ZrPtGe (space group F-43m) was studied in DFT (PBEsol), where its mean electron effective mass equals 1.10 electron masses. Within PET-OMat-S (machine-learned potential), rhombohedral Fe2Co4CdSi (space group R-3m, No. 166) is found to have a bulk modulus of 179 GPa. Within optB88-vdW, hexagonal Ti2Cr2AlN3 (space group P6_3mc, No. 186) (-4.5% biaxial strain in the (0001) plane, other dimensions held) is found to have a computed band gap of 0.0 eV. Within DFT (PBEsol), orthorhombic Pd3Ru2PtSi3 (space group Amm2, No. 38) (+1% biaxial strain in the (001) plane) is found to have a density of states within about 0.2 eV of the Fermi level of 0.541 states/eV per atom, an energy relative to the unstrained cell of 1.489 meV/atom and a mean in-plane stress, positive in tension of 1.919 GPa.